{"formula": "gas-phase dissociation SiMe(NC4H8) → Si(NC4H8) + CH3", "case": "ligand: pyrrolidino", "xc": "CCSD(T)//ωB97X-D3(BJ)", "remark": "not checked against measurements", "bond dissociation energy at 0 K [eV]": 3.07}
{"formula": "gas-phase reaction IrCl(PF3)2 → IrCl(PF3) + PF3", "xc": "CCSD(T)//PBE0-D3(BJ)", "remark": "not checked against measurements; spin-orbit coupling is treated only roughly", "bond dissociation enthalpy at 298 K [kJ/mol]": 279.1}
{"formula": "H loss from SiHBrI⁺ to give SiBrI⁺ in the gas phase", "xc": "ωB97M-V//ωB97X-D3(BJ)", "remark": "not checked against measurements", "dissociation energy at 0 K [eV]": 3.50}
{"formula": "sapphire (alumina)", "case": "vacancy-magnesium pair (V_Al–Mg_Al), charge -1, spin 1/2, about C1 symmetry, nucleus: Al with 6 O at 1.76 to 2.08 Å, 1.92 Å from the atom with the most spin", "xc": "DD-PBE0 on HSE06 geometries", "remark": "the ground state is unsure; the isotropic part lacks core polarization", "isotropic ²⁷Al hyperfine coupling a [MHz]": -16.1, "axial ²⁷Al hyperfine coupling b (A∥ = a + 2b) [MHz]": 1.38}
{"formula": "amorphous Ga-Zn-O with Ga:Zn = 1:5", "case": "Zn atom (neighbours O at 1.94, 1.96 and 1.99 Å; H at 1.75 Å; nearest metal Zn at 2.77 Å; 1.75 Å from the defect) at interstitial H (charge 0; as H on metal; nearest metals Zn at 1.7 Å, Zn at 1.7 Å, Zn at 2.4 Å, Ga at 3.0 Å and Ga at 3.3 Å)", "xc": "HSE06 on r2SCAN geometries", "remark": "a learned potential made the glass; the isotropic part lacks core polarization; this form is never the stable one in HSE06", "isotropic ⁶⁷Zn hyperfine coupling [MHz]": -19.3, "principal ⁶⁷Zn hyperfine value (smallest in size) [MHz]": -2.7, "principal ⁶⁷Zn hyperfine value (middle in size) [MHz]": -24.0, "principal ⁶⁷Zn hyperfine value (largest in size) [MHz]": -31.2}
{"formula": "gas-phase dissociation SiMe2(NHtBu) → SiMe2 + NHtBu", "xc": "r2SCAN-D4//ωB97X-D3(BJ)", "remark": "not checked against measurements", "bond dissociation energy at 0 K [eV]": 3.28}
{"formula": "Langmuir–Hinshelwood step SiCH3* + H* → CH4* + Si* on Si-terminated CoSi2(111)", "xc": "rev-vdW-DF2", "remark": "not checked against measurements", "reaction energy (each species adsorbed separately) [eV]": 0.51}
{"formula": "OH-terminated amorphous HfO2 (6.7 OH nm⁻²)", "case": "reaction Ru(tmm)(CO)3 → Ru(tmm)(CO)2* + CO (Ru(tmm)(CO)3 = tricarbonyl(trimethylenemethane)ruthenium) at a full inhibitor layer of acetylacetone (enol) (bound by Hacac + OH* → C5H7O2* + H2O; 3.3 per nm²), less one molecule per cell,, 1.19 nm² of surface per supercell", "xc": "rev-vdW-DF2//r2SCAN+rVV10", "remark": "not checked against measurements; one patch of a glass that a learned potential made", "reaction energy (from the separated reactants to the adsorbed products) [eV]": 1.60, "reaction energy (from the separated reactants to the separated products) [eV]": 1.46}
{"formula": "Si-doped InAs (F-43m, 5.6×10²⁰ cm⁻³, 3.12% of In sites substituted)", "case": "neutral dopants in a periodic supercell, lattice constants fixed at the undoped r2SCAN+rVV10 values, without SOC", "xc": "r²SCAN", "remark": "not checked against measurements", "number of free electrons per dopant": 1}
{"formula": "N dangling bond bonded to two Ga and one Al, close to the interface of Si3N4 on polar Al0.25Ga0.75N faces", "case": "1.0 Å into the Al0.25Ga0.75N from interface 2, the N face, (000-1), of Al0.25Ga0.75N against Si3N4, total charge 0, reaction: N• + H2 → N-H + H", "xc": "RPBE", "remark": "one path at one site in one model; the bonds that change differ from those named; the released atom ends up bonded, not free; an end point may not be fully relaxed; the path dips below its end; not checked against measurements", "energy of the final state relative to the neutral dangling bond alone and H2 in the gas [eV]": 0.73}
{"formula": "otherwise H-covered 4H-SiC(000-1) with bilayer steps", "case": "reaction AlCl3(g) → AlCl2* + Cl* (dissociative adsorption; AlCl2 goes to the Si atom and Cl to the C atom) at an atom of a step's edge and a top atom bonded to it (bare Si and bare C), 2.62 nm² cell", "xc": "rev-vdW-DF2//r2SCAN+rVV10", "remark": "not checked against measurements", "adsorption energy before reaction (negative if bound) [eV]": -3.12, "reaction energy (from the separated reactants to the product) [eV]": -1.06}
{"formula": "polar orthorhombic (Pca21) HfO2 with Zr on 50% of the cation sites", "case": "stress-free, one quasi-random Hf16Zr16O64 cell", "xc": "GGA-PBEsol", "remark": "not checked against measurements", "mean optical permittivity": 5.33}
{"formula": "amorphous In-Zn-O with In:Zn = 1:5", "case": "Zn atom (with a share of the trapped electrons; neighbours O at 1.96 and 1.96 Å; nearest metal Zn at 2.47 Å; 1.36 Å from the defect) at an O vacancy (charge 0; the missing O was bonded to 4 Zn; nearest metals Zn at 1.4 Å, Zn at 1.7 Å, Zn at 2.1 Å, Zn at 2.5 Å and Zn at 3.6 Å)", "xc": "LAK ΔSCF on r2SCAN geometries", "remark": "not checked against measurements; a learned potential made the glass", "core-level Zn 2p binding-energy shift (relative to its element's mean in the defect-free film) [eV]": 0.73}
{"formula": "wz-Al0.75Sc0.25N with a cation-site In concentration of 4.17%", "case": "fully relaxed Al34Sc12In2N48 supercell, one special quasi-random structure", "xc": "GGA-PBEsol", "longitudinal sound speed along c at open circuit [km/s]": 8.77}
{"formula": "gaseous Mo(iPr-guan)(C3H7N)Cl3 (C3H7N has SMILES CC(C)[N-2])", "case": "from the crystal with space group P-1, 2 formula units per primitive cell, hypothetical packing copied from the W analogue, an ordered model of a disordered crystal", "xc": "r2SCAN on an unrelaxed geometry taken from a crystal", "energy of the S = 1 state relative to the S = 0 state [kJ/mol]": 154}
{"formula": "(-1 1 11)/(-7 7 5) asymmetric [110] tilt boundary with a misorientation of 55.9° in CsCl-structured RuAl", "xc": "r²SCAN", "radius of the largest interstitial hole, to the nearest nucleus [Å]": 2.04}
{"formula": "amorphous InGaZnO4", "case": "O atom (bonded to 2 Ga and 1 Zn at 1.83 to 1.99 Å), defect-free, quenched sample 5", "xc": "r2SCAN with semicore states", "remark": "such values missed their lab check; a learned potential made the glass; the sign means little, as η is near 1", "quadrupole coupling C_Q of ¹⁷O [MHz]": -5.70}
{"formula": "amorphous TiO2 with 4.1 OH per nm²", "case": "reaction O-H* + HfCl4 → O-HfCl3* + HCl, 1.46 nm² cell, gas at 10 Pa", "xc": "transition-state theory on rev-vdW-DF2//r2SCAN+rVV10", "remark": "not checked against measurements; one patch of a glass that a learned potential made; with estimated vibrations", "Arrhenius activation energy of desorption of the gaseous product (250 °C) [eV]": 0.40, "log10 of the rate constant of desorption of the gaseous product in s⁻¹ (250 °C)": 11.9}
{"formula": "otherwise H-covered Si(110)", "case": "reaction Si2H6(g) → SiH3* + SiH3* (dissociative adsorption) at two top atoms that surface each other across a trough (bare Si and bare Si), 1.25 nm² cell", "xc": "RPBE//r2SCAN+rVV10", "remark": "not checked against measurements", "adsorption energy before reaction (negative if bound) [eV]": 0.20, "reaction energy (from the separated reactants to the product) [eV]": -1.58}
{"formula": "surface reaction CH3C(CH)(CH3)NH2(ads) + O(ads) → CH3C(C)(CH3)NH2(ads) + OH(ads) on Mo(110)", "xc": "optB88-vdW//rev-vdW-DF2", "remark": "the same calculation in rev-vdW-DF2 missed its lab check", "activation barrier from the separately adsorbed reactants [eV]": 1.35}
{"formula": "the gas-phase dissociative electron attachment e⁻ + SO2F2 → SOF2⁻ + O", "xc": "PBE0-D3(BJ)//ωB97X-D3(BJ)", "remark": "not checked against measurements", "thermochemical threshold energy at 0 K [eV]": 2.97}
{"formula": "tetragonal (P42/nmc) HfO2 with Ca on 3.12% of the cation sites and compensating vacancies on 1.56% of the O sites", "case": "stress-free, one quasi-random Hf31CaO63 cell", "xc": "GGA-PBEsol", "remark": "the same calculation in r2SCAN+rVV10 missed its lab check", "energy relative to the polar Pca21 phase [meV per formula unit]": 53.3}
{"formula": "a-InGaZnO (In:Ga:Zn = 10:1:1)", "case": "In atom (bonded to 5 O; 3.56 Å from the defect) at an O vacancy holding one H (charge -1; as H on metal; the missing O was bonded to 4 In; nearest metals In at 2.2 Å, In at 2.2 Å, In at 2.2 Å, In at 2.3 Å and In at 3.6 Å)", "xc": "r²SCAN", "remark": "such values missed their lab check, which had only other elements; a learned potential made the glass; it may ionize in a larger cell; metals trap two of the electrons, and in HSE06 such forms are almost never as stable as charge +1; the sign means little, as η is near 1", "quadrupole coupling C_Q of ¹¹⁵In [MHz]": 242, "field-gradient asymmetry η": 0.90}
{"formula": "β-Si3N4(0001) slab with 6.0 NH2 and 6.0 NH surface sites per nm²", "case": "reaction N-H* + SiH3(NMe2) → N-SiH3* + HNMe2 (first ligand exchange), simulation box cross-sectional area: 1.50 nm2", "xc": "transition-state theory on HSE06-D3(BJ)//r2SCAN+rVV10", "remark": "r2SCAN+rVV10 missed its lab check on barriers", "log10 of the rate of crossing the barrier in s⁻¹ (from the gas at 1 Torr, per free site, 100 °C)": -8.6, "log10 of the rate of crossing the barrier in s⁻¹ (from the gas at 1 Torr, per free site, 200 °C)": -6.7, "log10 of the rate of crossing the barrier in s⁻¹ (from the gas at 1 Torr, per free site, 300 °C)": -5.5, "log10 of the rate of crossing the barrier in s⁻¹ (from the gas at 1 Torr, per free site, 400 °C)": -4.6, "log10 of the rate constant of crossing the barrier in s⁻¹ (from the adsorbed state, 100 °C)": -1.9, "log10 of the rate constant of crossing the barrier in s⁻¹ (from the adsorbed state, 200 °C)": 0.9}
{"formula": "Hf3As2", "sg": "Pnma", "case": "r2SCAN structure, axes b < c < a", "xc": "r2SCAN with spin–orbit coupling + Boltzmann transport with a constant mean free path", "remark": "the same calculation in r2SCAN missed its lab check", "ordinary weak-field Hall coefficient at 295 K (negative if electron-like) (field along a) [×10⁻¹⁰ m³/C]": -6.81, "ordinary weak-field Hall coefficient at 295 K (negative if electron-like) (field along b) [×10⁻¹⁰ m³/C]": -26.9, "ordinary weak-field Hall coefficient at 295 K (negative if electron-like) (field along c) [×10⁻¹⁰ m³/C]": -1.28, "ordinary weak-field Hall coefficient at 295 K (negative if electron-like) (averaged over directions) [×10⁻¹⁰ m³/C]": -11.7}
{"formula": "2H-WS2 (P63/mmc) with a substitutional As_S density of 3.7×10²⁰ cm⁻³ (1% of the S sublattice)", "case": "layered crystal in bulk form, neutral dopant superlattice, r2SCAN+rVV10 cell parameters of the undoped host, SOC excluded", "xc": "LAK on r2SCAN+rVV10 geometries", "remark": "the same calculation in HSE06 missed its lab check", "optical effective mass of the holes [m_e]": 0.708, "unscreened plasma energy [eV]": 0.846}
{"formula": "an O vacancy in amorphous In-Ga-Zn oxide (In:Ga:Zn = 2:1:2)", "case": "mean over samples", "xc": "r²SCAN", "remark": "a learned potential made the glass; not checked against measurements", "long-range migration barrier from the deepest site (charge +2) [eV]": 1.38}
{"formula": "free-standing ZrO2 slab (parent phase: tetragonal P42/nmc, orientation: (110), cation layers: 6)", "case": "indexing cell: 3.6 × 3.6 × 5.2 Å, surface substitution: O → 2 Cl, count on each face: 1 per 26 Å² cell", "xc": "r2SCAN+rVV10", "remark": "not checked against measurements; it may have no barrier to the lower form; only metastable; the k-mesh can miss a band edge", "ionisation energy (face with the higher vacuum level) [eV]": 7.73, "ionisation energy (face with the lower vacuum level) [eV]": 7.70, "electron affinity (face with the higher vacuum level) [eV]": 4.45, "electron affinity (face with the lower vacuum level) [eV]": 4.42, "calculated band gap (counting any surface states) [eV]": 3.3}
{"formula": "OH-terminated amorphous SiO2 (4.1 OH nm⁻²)", "case": "reaction O-H* + Si(nBu)(OH)3 → O-Si(nBu)(OH)2* + H2O (Si(nBu)(OH)3 = butyltrihydroxysilane), 1.45 nm² supercell, gas pressure 10 Pa", "xc": "transition-state theory on r2SCAN+rVV10", "remark": "this method missed its lab check on sticking probabilities; one patch of a glass that a learned potential made; the slab has a lower form; with estimated vibrations", "log10 of the net rate per site in s⁻¹, ignoring competing reactions (150 °C)": -2.1, "log10 of the net rate per site in s⁻¹, ignoring competing reactions (250 °C)": -2.4, "log10 of the net rate per site in s⁻¹, ignoring competing reactions (350 °C)": -2.6, "log10 of the net rate per site in s⁻¹, ignoring competing reactions (450 °C)": -2.8}
{"formula": "O vacancy decorated with 2 H atoms near the amorphous Al2O3/amorphous InGaZn4O7 interface", "case": "distance from interface 1 into the amorphous Al2O3: 0.7 Å", "xc": "HSE", "remark": "one site in one model; one charge is only metastable; the passivant doesn't stay bonded at the defect; includes a wider rearrangement of the stack; this method missed its lab check", "transition level above valence band of amorphous InGaZn4O7 (+4/+3) [eV]": 4.30, "transition level above valence band of amorphous InGaZn4O7 (+4/+2) [eV]": 2.70}
{"formula": "boron-doped AlN, hexagonal BN-like polymorph with planarity enforced, 8.33% cation-site doping", "case": "wz (0001) in-plane lattice, ε∥ = +2%, 1 SQS, Al44B4N48", "xc": "r2SCAN+rVV10", "remark": "not checked against measurements", "lattice constant a [Å]": 3.122, "lattice constant c [Å]": 4.431}
{"formula": "4-formula-unit SrTiO3 perovskite supercell with 1 Zr substituted for Ti", "case": "coherently strained (001) film, biaxial ε∥ = +1%, P1 symmetry", "xc": "GGA-PBEsol", "remark": "not checked against measurements; for one orientation of the dopants", "lowest zone-center optical phonon (20-atom cell, no LO-TO splitting) [cm-1]": 52, "highest zone-center optical phonon (20-atom cell, no LO-TO splitting) [cm-1]": 808}